First-principles data

HSE06 hybrid DFT predicts that a Si vacancy near the interface of SiO2 on the (0001) and (000-1) faces of 4H-SiC (in 4H-SiC at a depth of 6.4 Å from its C-face (000-1) interface with SiO2 (no. 2), 4 C in the site's first shell) (remark: one site in one model; the defect moves or rebonds away from this site; this method missed its lab check) has a trap energy E_T − E_V for the +2/+1 transition, with E_V of 4H-SiC of 1.29 eV, a depth of the +2/+1 charge transition level below the conduction band edge of 4H-SiC of 1.85 eV, a +2/+1 CTL referenced to the VBM of amorphous SiO2 of 3.74 eV, an E_CBM(a-SiO2) − ε(+2/+1) of 3.73 eV, a trap energy E_T − E_V for the +1/-1 transition, with E_V of 4H-SiC of 2.10 eV and a depth of the +1/-1 charge transition level below the conduction band edge of 4H-SiC of 1.04 eV.